First-principles data

Task: estimate the r²SCAN result for Ce3Pt3In2Sn [Amm2, orthorhombic].
Answer: plasma frequency 1.66 eV, RMS Fermi velocity 1.37 ×10⁵ m/s, ρλ 31.2 ×10⁻¹⁶ Ω m², minimum unscreened plasma frequency 1.47 eV, highest plasma frequency ωp in any direction 1.96 eV and best-axis ρλ 23.9 ×10⁻¹⁶ Ω m²